Computed values

Formula, Space group, Case, Functional, Remark, Result
ZnTe, -, Cl_{Te}–v_{Te}, hybrid DFT (HSE06), the host may rearrange around Cl_Te–v_Te(+1), (3+/1+) CTL above the VBM 0.57 eV; (3+/1+) CTL below the CBM 1.66 eV
FeF3, Pm-3m, "(110) surface, ending in half a plane of FeF over 2 F", r2SCAN+U, -, occupied surface-state level above the bulk VBM 0.53 eV; energy of the lowest unoccupied surface state below the CBM 0.16 eV; directionally averaged tensile surface stress 1.5 N/m
antifluorite K2Te, -, Sb_{Te} defect, r2SCAN+rVV10 with HSE06 band edges, -, "ZPL for capture of a valence-band hole (initial charge state -1) 1.96 eV; lattice reorganization energy λ (h⁺ capture, initial q = -1) 0.37 eV; average vibrational quantum for hole capture by a center of charge -1 16 meV; lower limit on the Huang–Rhys factor for hole capture by a center of charge -1 23.3; classical hole capture barrier from the configuration coordinate diagram (initial charge -1) 1.68 eV; photoluminescence peak energy for radiative recombination of a valence-band hole with the defect in charge state -1 1.58 eV"
(010)-oriented SrLa3O4Se3 surface, "Amm2, No. 38", "SrLa3O4Se3-terminated, with SrLa3O4Se3 beneath", DFT (r2SCAN), -, γ_surf 0.8 J/m^2
monoclinic HfO2, P21/c, N on O's site next to N on O's site, PBE0, N_O–N_O(+6) may not be converged, binding energy Eb for N_{O}[2+] + N_{O}[4+] -> (N_{O}–N_{O})[6+] (> 0 is attractive) 1.47 eV
bixbyite In2O3, -, W_{In} defect, hybrid DFT (HSE06), at or just beyond a band edge in HSE06, (3+/2+) CTL above the VBM 2.62 eV; (3+/2+) CTL below the CBM -0.01 eV
zinc-blende BAs, -, "diffusion of the Sn_{B}-v_{B} complex, q=-2", DFT (r2SCAN), The r2SCAN search in 216 sites also met a path whose top is at only about 3.6 eV, migration barrier for 3D percolation 3.96 eV; peak energy of the highest guest-atom jump 1.47 eV
Li8N2Te, "I41md, No. 109", Si_{N} defect, hybrid DFT (HSE06), further charges may be stable, (3+/0) CTL above the VBM 1.11 eV; (3+/0) CTL below the CBM 2.28 eV; (0/1−) CTL above the VBM 1.86 eV; (0/1−) CTL below the CBM 1.53 eV